| Crystal | Case | Method | Remark | gas-phase electronic contribution to the activation free energy at 25 °C [kJ mol⁻¹] | Implicit solvation contribution to the free energy barrier at 25 °C [kJ mol⁻¹] | Zero-point correction to the Gibbs free energy barrier at 25 °C [kJ mol⁻¹] | Thermal enthalpy term in the activation free energy at 25 °C [kJ mol⁻¹] | −TΔS contribution to ΔG‡ at 25 °C [kJ mol⁻¹] |
|---|---|---|---|---|---|---|---|---|
| attack of aqueous OH⁻ on the SiGe cluster model SiF<sub>3</sub>-Si(SiH<sub>3</sub>)<sub>2</sub>GeH<sub>3</sub> with cleavage of the Si–Si bond | with 3 extra explicit water molecules and 1 M etchant, via an associative route | ωB97M-V/SMD//B3LYP-D4 | this method missed its lab check | 52.7 | -9.1 | -1.2 | -3.1 | 7.0 |